Calculated properties

* Ba7Sr in Cmmm: DFT (PBEsol) mean linear thermal expansion at 300 K in the full quasi-harmonic approximation by PBEsol 20.5 10⁻⁶/K, share of the other modes' expansion at 300 K that stiffening modes cancel, by PBEsol 0.0 %